We ran r²SCAN on AuCd-type NbPt and found that its frequency of the lowest Γ-point optical mode (negative values denote imaginary frequencies) is 83.17 cm-1. When InGaAl4N3P3 (Cm) (-1.5% uniaxial strain along [100]) is calculated with r²SCAN, the energy relative to the unstrained structure is 1.913 meV/atom and the applied uniaxial stress (σ > 0 for tension) is -2.576 GPa. We ran HSE06 on ScVF6 (Fm-3m) and found that its maximum spin magnetic moment on a single atom is 1.884 Bohr magnetons. When LaPd2B2C (I4/mmm) is calculated with PBEsol, the phonon-induced electrical resistivity parallel to the basal plane at 300 K is 18.83 micro-ohm cm, the phonon-limited resistivity along the c axis at 300 K is 24.43 micro-ohm cm, the electron-phonon coupling strength λ is 0.448 and the electron MFP at 300 K is 6.957 nm.